Relaxed structures from a DFT study of interstitial Fe at the 90° Shockley partial in Ge (Fd-3m)

They can include metastable forms and reference structures, such as a clean host or a free molecule. Learned potentials proposed many of the starting structures, and made any amorphous part.

The defect in the dipole's cell (FeGe576, charge +1, net moment 3 μB), relaxed in r2SCAN:
577
Lattice="19.6782 -19.7375 0.0104 21.9969 19.7375 -0.0297 0 0 16.0607" pbc="T T T"
Ge 20.509 -16.855 0.015
Ge 22.789 -16.017 0.013
Ge 15.747 -13.562 0.014
Ge 22.698 -13.559 0.009
Ge 18.063 -12.734 0.014
Ge 24.976 -12.693 0.006
Ge 11.023 -10.274 0.016
Ge 18.026 -10.267 0.009
Ge 24.949 -10.251 0.003
Ge 20.348 -9.45 0.007
Ge 20.374 -6.988 0.008
Ge 27.269 -6.995 -0.005
Ge 15.736 -6.155 0.002
Ge 22.699 -6.167 0.003
Ge 29.576 -6.195 0.017
Ge 8.612 -6.142 0.009
Ge 15.832 -3.686 0.003
Ge 22.798 -3.707 0.004
Ge 29.611 -3.75 0.025
Ge 3.829 -2.876 0.02
Ge 18.203 -2.88 0.002
Ge 25.131 -2.888 -0.005
Ge 18.512 -0.427 0.011
Ge 1.13 0.415 0.031
Ge 20.845 0.414 -0.007
Ge 35.55 2.816 0.008
Ge 7.673 2.918 -0.005
Ge 21.124 2.867 0.008
Ge 14.353 3.021 0.015
Ge 23.463 3.709 0.03
Ge 37.847 3.709 -0.002
Ge 16.655 3.766 0.003
Ge 30.708 6.128 0.041
Ge 16.718 6.202 0.006
Ge 23.6 6.169 -0.002
Ge 19.023 7.008 -0.002
Ge 25.946 6.976 0.01
Ge 33.05 6.965 -0.019
Ge 25.977 9.447 -0.005
Ge 12.158 9.458 -0.014
Ge 19.045 9.456 0.001
Ge 14.457 10.255 0.023
Ge 21.348 10.283 -0.007
Ge 28.308 10.266 0.02
Ge 21.314 12.74 -0.01
Ge 28.289 12.745 -0.004
Ge 16.721 13.505 -0.015
Ge 23.618 13.566 -0.012
Ge 23.524 16.026 -0.014
Ge 18.898 16.833 -0.015
Ge 3.495 -0.412 0.082
Ge 7.95 0.45 0.071
Ge 30.787 3.609 0.07
Ge 14.433 12.687 0.057
Ge 31.923 -2.993 0.155
Ge 13.922 0.643 0.274
Ge 32.49 -0.654 0.688
Ge 11.603 0.65 1.304
Ge 34.799 -0.633 1.727
Ge 11.041 3.003 1.841
Ge 12.2 -6.079 1.943
Ge 12.232 -3.575 1.875
Ge 24.332 0.401 1.939
Ge 8.717 7.068 1.937
Ge 17.058 -16.854 2.026
Ge 19.349 -16.013 2.025
Ge 19.241 -13.556 2.019
Ge 26.126 -13.526 1.998
Ge 14.518 -12.79 2.019
Ge 21.543 -12.731 2.015
Ge 14.508 -10.293 2.011
Ge 21.506 -10.274 2.011
Ge 28.377 -10.249 1.982
Ge 16.846 -9.461 2.019
Ge 30.69 -9.495 2.002
Ge 9.844 -9.432 2.026
Ge 23.808 -9.44 2.012
Ge 30.683 -7.076 2.009
Ge 16.876 -6.981 2.022
Ge 23.834 -6.989 2.011
Ge 9.845 -6.922 2.012
Ge 19.221 -6.17 2.017
Ge 26.144 -6.172 2.003
Ge 5.033 -3.686 2.034
Ge 19.324 -3.703 2.021
Ge 26.233 -3.72 2.006
Ge 35.224 -3.023 2.01
Ge 21.673 -2.879 2.009
Ge 28.544 -2.911 2.037
Ge 7.355 -2.825 2.043
Ge 14.676 -2.815 1.988
Ge 21.959 -0.424 1.991
Ge 28.793 -0.445 1.954
Ge 17.485 0.424 2.04
Ge 39.371 0.419 1.988
Ge 4.266 2.887 2.014
Ge 17.705 2.881 2.018
Ge 24.652 2.852 1.998
Ge 34.191 3.537 1.999
Ge 20.024 3.707 2.018
Ge 27.047 3.653 1.978
Ge 6.51 3.769 1.979
Ge 13.269 3.9 1.997
Ge 27.129 6.13 1.996
Ge 34.172 6.059 1.996
Ge 20.14 6.164 2.007
Ge 13.297 6.305 2.01
Ge 29.488 6.927 2.047
Ge 15.607 7.036 2.014
Ge 22.46 6.998 2.008
Ge 29.512 9.432 2.017
Ge 15.61 9.463 2.026
Ge 22.495 9.46 2.005
Ge 17.902 10.281 2.009
Ge 24.816 10.281 2.002
Ge 17.865 12.724 2.007
Ge 24.794 12.748 1.999
Ge 20.152 13.555 2
Ge 27.114 13.583 2.004
Ge 20.053 16.006 1.992
Ge 22.331 16.847 1.992
Ge 22.02 19.309 2.002
Ge 32.97 -6.284 2.103
Ge 15.173 -0.384 2.086
Ge 4.67 0.435 2.088
Ge 32.958 -3.861 2.164
Ge 7.084 -0.354 2.196
Ge 31.737 2.731 2.178
Ge 31.095 0.328 2.417
Ge 11.738 -0.355 3.607
Ge 35.762 0.351 3.83
Ge 11.13 -2.763 3.91
Ge 38.178 -0.439 3.936
Ge 27.657 0.379 3.938
Ge 9.886 3.855 3.861
Ge 9.873 6.278 3.921
Ge 20.518 -16.85 4.032
Ge 22.796 -16.009 4.032
Ge 15.735 -13.582 4.022
Ge 22.694 -13.559 4.023
Ge 18.055 -12.749 4.023
Ge 24.981 -12.728 4.016
Ge 11.011 -10.299 4.028
Ge 18.025 -10.282 4.021
Ge 24.94 -10.284 4.015
Ge 20.347 -9.46 4.019
Ge 27.232 -9.467 3.997
Ge 13.339 -9.426 4.009
Ge 20.377 -6.999 4.018
Ge 27.234 -7.04 4.009
Ge 13.352 -6.921 3.985
Ge 29.542 -6.305 4.011
Ge 22.697 -6.168 4.017
Ge 8.683 -6.053 4.031
Ge 15.715 -6.129 4.027
Ge 29.567 -3.899 4.023
Ge 36.336 -3.773 4.045
Ge 22.798 -3.712 4.013
Ge 15.787 -3.647 4.034
Ge 8.67 -3.531 4.023
Ge 3.799 -2.886 4.031
Ge 18.181 -2.864 4.029
Ge 25.12 -2.889 4.008
Ge 3.477 -0.422 4.037
Ge 25.343 -0.432 3.985
Ge 1.15 0.425 4.011
Ge 20.868 0.415 4.034
Ge 28.155 2.809 4.028
Ge 35.496 2.822 3.984
Ge 14.287 2.909 3.982
Ge 21.159 2.869 4.013
Ge 7.621 3.017 4.013
Ge 16.598 3.713 4.021
Ge 23.508 3.699 4.004
Ge 37.817 3.687 3.989
Ge 16.695 6.166 4.02
Ge 23.62 6.167 4.004
Ge 33.004 6.929 4.012
Ge 19.005 6.985 4.013
Ge 25.965 6.984 4.001
Ge 12.159 7.073 4.014
Ge 19.034 9.436 4.012
Ge 12.152 9.492 4.021
Ge 26.002 9.464 4.002
Ge 14.465 10.245 4.041
Ge 21.336 10.272 4.013
Ge 28.34 10.298 4.014
Ge 21.305 12.729 4.009
Ge 28.339 12.795 4.004
Ge 16.718 13.522 4.025
Ge 23.607 13.554 4.004
Ge 23.503 16.011 3.999
Ge 18.902 16.847 3.999
Ge 18.496 -0.411 4.086
Ge 14.031 0.447 4.064
Ge 30.65 6.084 4.084
Ge 14.449 12.666 4.077
Ge 31.799 -3.01 4.184
Ge 30.595 3.581 4.172
Ge 8.049 0.629 4.3
Ge 31.233 -0.66 4.727
Ge 10.358 0.641 5.342
Ge 28.911 -0.648 5.748
Ge 39.351 0.41 5.942
Ge 10.918 2.983 5.87
Ge 17.021 -16.865 6.033
Ge 19.324 -16.028 6.036
Ge 19.229 -13.568 6.034
Ge 26.125 -13.51 6.038
Ge 14.559 -12.739 6.027
Ge 21.533 -12.742 6.032
Ge 14.531 -10.261 6.014
Ge 21.494 -10.286 6.03
Ge 28.385 -10.258 6
Ge 23.797 -9.459 6.022
Ge 30.684 -9.459 6.036
Ge 9.839 -9.44 6.036
Ge 16.864 -9.446 6.025
Ge 16.892 -6.977 6.022
Ge 23.816 -7.012 6.025
Ge 30.678 -7.038 6.044
Ge 9.845 -6.935 6.034
Ge 19.233 -6.167 6.024
Ge 26.121 -6.208 6.017
Ge 12.193 -6.089 6.009
Ge 26.178 -3.772 6.02
Ge 5.016 -3.708 6.027
Ge 19.339 -3.706 6.023
Ge 12.22 -3.586 5.984
Ge 28.481 -3.026 6.006
Ge 21.687 -2.876 6.022
Ge 35.17 -2.922 6.029
Ge 7.317 -2.821 6.019
Ge 34.893 -0.454 5.953
Ge 21.98 -0.424 6.034
Ge 24.313 0.421 6.013
Ge 4.274 2.9 6.027
Ge 17.701 2.873 6.028
Ge 24.628 2.873 6.021
Ge 13.227 3.745 5.998
Ge 20.033 3.698 6.018
Ge 26.998 3.688 6.011
Ge 34.318 3.667 6.026
Ge 6.523 3.793 6.042
Ge 34.236 6.142 6.013
Ge 13.265 6.19 6.006
Ge 20.141 6.16 6.019
Ge 27.11 6.156 6.017
Ge 8.733 7.047 5.955
Ge 15.572 6.991 6.029
Ge 22.465 6.985 6.014
Ge 15.592 9.431 6.045
Ge 22.498 9.447 6.015
Ge 29.499 9.456 6.03
Ge 17.893 10.248 6.02
Ge 24.819 10.268 6.011
Ge 17.869 12.69 6.017
Ge 24.789 12.735 6.008
Ge 20.147 13.557 6.014
Ge 27.107 13.563 6.01
Ge 20.059 16.014 6.01
Ge 22.339 16.852 6.008
Ge 22.04 19.319 5.981
Ge 32.977 -6.267 6.09
Ge 32.953 -3.845 6.145
Ge 14.632 -2.814 6.067
Ge 6.803 -0.384 6.129
Ge 4.501 0.433 6.067
Ge 17.316 0.429 6.095
Ge 31.996 2.798 6.15
Ge 29.463 6.968 6.052
Ge 14.89 -0.346 6.202
Ge 32.613 0.384 6.435
Ge 10.228 -0.388 7.62
Ge 27.94 0.341 7.849
Ge 10.851 -2.8 7.915
Ge 36.041 0.38 7.926
Ge 9.888 3.843 7.911
Ge 20.512 -16.855 8.042
Ge 22.791 -16.017 8.042
Ge 15.742 -13.564 8.04
Ge 22.699 -13.559 8.039
Ge 18.06 -12.735 8.043
Ge 24.977 -12.693 8.036
Ge 11.012 -10.292 8.044
Ge 18.025 -10.268 8.039
Ge 24.949 -10.251 8.033
Ge 13.349 -9.451 8.023
Ge 20.347 -9.45 8.037
Ge 27.25 -9.434 8.008
Ge 13.379 -6.963 8
Ge 20.375 -6.987 8.038
Ge 27.269 -6.994 8.024
Ge 15.733 -6.158 8.032
Ge 22.699 -6.165 8.033
Ge 29.575 -6.192 8.047
Ge 8.613 -6.141 8.038
Ge 36.323 -3.796 8.011
Ge 8.528 -3.665 8.028
Ge 15.832 -3.689 8.032
Ge 22.801 -3.704 8.034
Ge 18.204 -2.879 8.031
Ge 25.133 -2.881 8.025
Ge 18.516 -0.427 8.039
Ge 25.515 -0.437 7.956
Ge 38.345 -0.436 7.986
Ge 20.85 0.416 8.018
Ge 28.205 2.809 7.973
Ge 35.528 2.818 8.034
Ge 7.673 2.918 8.025
Ge 21.145 2.868 8.031
Ge 14.352 3.021 8.045
Ge 23.493 3.702 8.028
Ge 37.831 3.708 8.027
Ge 16.654 3.767 8.03
Ge 30.656 6.093 8.04
Ge 16.719 6.202 8.036
Ge 23.606 6.164 8.028
Ge 9.865 6.264 7.965
Ge 33.005 6.94 8.017
Ge 12.163 7.039 8.008
Ge 19.025 7.008 8.027
Ge 25.946 6.98 8.02
Ge 25.981 9.449 8.025
Ge 12.158 9.459 8.016
Ge 19.045 9.455 8.03
Ge 21.348 10.283 8.021
Ge 28.314 10.265 8.038
Ge 21.314 12.74 8.02
Ge 28.29 12.743 8.025
Ge 16.719 13.507 8.015
Ge 23.618 13.566 8.017
Ge 23.524 16.026 8.016
Ge 18.895 16.834 8.015
Ge 29.609 -3.746 8.055
Ge 3.829 -2.876 8.05
Ge 3.496 -0.413 8.111
Ge 1.13 0.415 8.061
Ge 7.949 0.45 8.102
Ge 30.613 3.591 8.072
Ge 14.457 10.255 8.053
Ge 14.433 12.687 8.088
Ge 31.919 -2.985 8.186
Ge 13.922 0.643 8.304
Ge 32.483 -0.642 8.716
Ge 11.603 0.651 9.334
Ge 34.795 -0.632 9.755
Ge 12.232 -3.575 9.904
Ge 11.041 3.003 9.871
Ge 17.062 -16.854 10.046
Ge 19.242 -13.556 10.046
Ge 26.126 -13.526 10.028
Ge 14.516 -12.791 10.046
Ge 21.543 -12.73 10.044
Ge 14.506 -10.294 10.039
Ge 21.506 -10.274 10.041
Ge 28.377 -10.248 10.012
Ge 16.845 -9.461 10.049
Ge 30.69 -9.494 10.032
Ge 23.809 -9.44 10.042
Ge 30.683 -7.076 10.038
Ge 23.834 -6.989 10.04
Ge 9.845 -6.921 10.041
Ge 19.221 -6.171 10.047
Ge 26.144 -6.173 10.033
Ge 12.199 -6.08 9.972
Ge 26.232 -3.72 10.034
Ge 35.222 -3.021 10.04
Ge 21.673 -2.878 10.039
Ge 14.676 -2.815 10.016
Ge 28.797 -0.452 9.99
Ge 21.959 -0.424 10.019
Ge 24.332 0.401 9.964
Ge 39.372 0.419 10.015
Ge 4.266 2.887 10.044
Ge 17.707 2.88 10.043
Ge 24.651 2.853 10.021
Ge 34.18 3.536 10.036
Ge 20.026 3.707 10.033
Ge 27.043 3.658 9.996
Ge 6.51 3.769 10.01
Ge 13.27 3.9 10.027
Ge 27.128 6.135 10.013
Ge 34.172 6.056 10.016
Ge 20.142 6.164 10.036
Ge 13.297 6.305 10.04
Ge 15.607 7.036 10.043
Ge 22.462 6.997 10.032
Ge 8.717 7.068 9.967
Ge 29.511 9.436 10.042
Ge 22.495 9.459 10.033
Ge 17.902 10.281 10.037
Ge 24.815 10.285 10.027
Ge 17.865 12.724 10.036
Ge 24.794 12.751 10.028
Ge 20.152 13.555 10.029
Ge 27.114 13.583 10.032
Ge 20.053 16.006 10.021
Ge 22.331 16.847 10.021
Ge 22.02 19.309 10.031
Ge 19.352 -16.013 10.05
Ge 9.843 -9.431 10.053
Ge 16.876 -6.982 10.051
Ge 32.97 -6.282 10.133
Ge 5.034 -3.686 10.064
Ge 19.324 -3.703 10.05
Ge 28.544 -2.916 10.072
Ge 7.355 -2.825 10.073
Ge 15.173 -0.384 10.114
Ge 4.67 0.435 10.118
Ge 17.486 0.424 10.067
Ge 31.709 2.743 10.139
Ge 29.486 6.932 10.054
Ge 15.61 9.463 10.055
Ge 32.956 -3.858 10.192
Ge 7.084 -0.354 10.227
Ge 31.091 0.341 10.454
Ge 11.738 -0.355 11.637
Ge 11.13 -2.763 11.94
Ge 35.768 0.348 11.856
Ge 9.886 3.855 11.891
Ge 15.742 -13.581 12.046
Ge 24.981 -12.728 12.046
Ge 18.027 -10.281 12.05
Ge 24.94 -10.285 12.045
Ge 20.348 -9.46 12.049
Ge 27.233 -9.467 12.028
Ge 13.343 -9.421 12.038
Ge 20.376 -6.999 12.048
Ge 27.234 -7.04 12.039
Ge 13.353 -6.918 12.015
Ge 29.544 -6.309 12.043
Ge 22.696 -6.171 12.046
Ge 22.794 -3.715 12.043
Ge 25.117 -2.896 12.038
Ge 25.334 -0.441 12.011
Ge 38.181 -0.44 11.965
Ge 1.151 0.425 12.04
Ge 27.65 0.357 11.977
Ge 35.522 2.821 11.996
Ge 14.289 2.909 12.011
Ge 21.139 2.868 12.038
Ge 7.621 3.017 12.044
Ge 16.6 3.713 12.047
Ge 23.483 3.703 12.011
Ge 37.836 3.688 12.012
Ge 16.695 6.166 12.05
Ge 23.617 6.17 12.037
Ge 9.873 6.278 11.951
Ge 33.032 6.94 12.04
Ge 19.005 6.985 12.042
Ge 25.964 6.992 12.008
Ge 12.159 7.073 12.044
Ge 19.034 9.436 12.041
Ge 25.997 9.471 12.029
Ge 21.336 10.272 12.041
Ge 28.336 10.299 12.038
Ge 21.305 12.729 12.038
Ge 28.338 12.798 12.035
Ge 23.607 13.555 12.034
Ge 23.503 16.012 12.029
Ge 18.904 16.846 12.028
Ge 20.518 -16.85 12.06
Ge 22.796 -16.009 12.061
Ge 22.694 -13.559 12.053
Ge 18.059 -12.747 12.051
Ge 11.014 -10.29 12.056
Ge 8.683 -6.052 12.06
Ge 15.716 -6.128 12.057
Ge 29.571 -3.904 12.055
Ge 36.338 -3.775 12.072
Ge 15.786 -3.647 12.064
Ge 8.67 -3.53 12.053
Ge 3.8 -2.886 12.061
Ge 18.179 -2.865 12.059
Ge 3.477 -0.422 12.067
Ge 18.491 -0.412 12.115
Ge 14.032 0.447 12.093
Ge 20.863 0.412 12.06
Ge 28.107 2.794 12.053
Ge 30.674 6.111 12.09
Ge 12.152 9.491 12.051
Ge 14.465 10.245 12.071
Ge 14.449 12.666 12.106
Ge 16.719 13.521 12.054
Ge 31.801 -3.01 12.215
Ge 30.642 3.582 12.201
Ge 8.049 0.629 12.33
Ge 31.238 -0.658 12.755
Ge 10.358 0.641 13.372
Ge 28.921 -0.655 13.779
Ge 10.919 2.983 13.9
Ge 14.537 -10.254 14.043
Ge 28.385 -10.259 14.03
Ge 26.121 -6.209 14.047
Ge 12.192 -6.091 14.04
Ge 12.218 -3.587 14.015
Ge 28.484 -3.032 14.038
Ge 7.317 -2.821 14.05
Ge 34.907 -0.461 13.982
Ge 24.293 0.379 14.046
Ge 39.354 0.409 13.972
Ge 13.229 3.744 14.028
Ge 20.026 3.699 14.049
Ge 26.834 3.669 13.985
Ge 34.392 3.683 14.043
Ge 27.072 6.147 14.042
Ge 13.265 6.189 14.036
Ge 20.137 6.16 14.049
Ge 34.262 6.153 14.038
Ge 8.733 7.047 13.986
Ge 22.461 6.987 14.045
Ge 22.495 9.449 14.045
Ge 17.893 10.248 14.05
Ge 24.817 10.268 14.042
Ge 17.869 12.69 14.047
Ge 24.788 12.736 14.039
Ge 20.147 13.556 14.044
Ge 27.106 13.563 14.041
Ge 20.06 16.013 14.04
Ge 22.34 16.852 14.038
Ge 22.041 19.318 14.012
Ge 17.028 -16.865 14.062
Ge 19.329 -16.027 14.066
Ge 19.23 -13.567 14.064
Ge 26.124 -13.51 14.069
Ge 14.579 -12.731 14.055
Ge 21.533 -12.742 14.062
Ge 21.494 -10.285 14.06
Ge 23.798 -9.459 14.052
Ge 30.684 -9.461 14.067
Ge 9.837 -9.446 14.067
Ge 16.869 -9.443 14.055
Ge 16.892 -6.975 14.052
Ge 23.816 -7.012 14.055
Ge 30.679 -7.041 14.075
Ge 9.84 -6.936 14.064
Ge 32.979 -6.27 14.119
Ge 19.232 -6.17 14.054
Ge 26.179 -3.774 14.05
Ge 5.016 -3.708 14.058
Ge 19.333 -3.71 14.054
Ge 21.678 -2.887 14.052
Ge 35.176 -2.928 14.059
Ge 14.631 -2.814 14.098
Ge 21.958 -0.438 14.065
Ge 4.501 0.433 14.098
Ge 17.314 0.428 14.125
Ge 24.498 2.833 14.06
Ge 4.272 2.9 14.058
Ge 17.696 2.873 14.058
Ge 6.522 3.793 14.073
Ge 15.572 6.991 14.058
Ge 29.485 6.954 14.083
Ge 15.592 9.43 14.075
Ge 29.483 9.467 14.066
Ge 32.957 -3.848 14.174
Ge 6.803 -0.383 14.159
Ge 14.888 -0.346 14.233
Ge 32.101 2.786 14.178
Fe 29.317 4.218 14.273
Ge 32.628 0.362 14.469
Ge 10.228 -0.388 15.65
Ge 10.851 -2.801 15.946
Ge 27.934 0.334 15.864
Ge 9.889 3.843 15.942
Ge 27.25 -9.435 16.038
Ge 13.382 -6.956 16.031
Ge 36.327 -3.798 16.043
Ge 25.509 -0.445 15.993
Ge 38.35 -0.437 16.017
Ge 36.047 0.376 15.957
Ge 28.156 2.804 15.98
Ge 9.865 6.264 15.995
Ge 12.163 7.038 16.038
Ge 13.359 -9.442 16.054
Ge 8.528 -3.665 16.058
